reaction MoH2Cp2(g) + 5 N2H4(g) → Mo(s) + 10 HCN(g) + 11 H2(g); r2SCAN+rVV10//rev-vdW-DF2 (remark: this method missed its lab check, putting depositions too far uphill); electronic reaction energy ΔE_r 12.44 eV; free energy change of the reaction at 200 °C, 1 bar of each gas -0.62 eV; free energy change of the reaction at 300 °C, 1 bar of each gas -2.74 eV; free energy change of the reaction at 400 °C, 1 bar of each gas -4.89 eV
reaction Ru(PhEt)(chd)(g) + 8 O2(g) → Ru(s) + C6H6(g) + 8 CO2(g) + 6 H2(g), PhEt: ethylbenzene, chd: 1,3-cyclohexadiene; rev-vdW-DF2 (remark: this method missed its lab check, putting depositions too far uphill); electronic reaction energy ΔE_r -31.42 eV; free energy change of the reaction at 200 °C, 1 bar of each gas -35.76 eV; free energy change of the reaction at 300 °C, 1 bar of each gas -36.47 eV; free energy change of the reaction at 400 °C, 1 bar of each gas -37.20 eV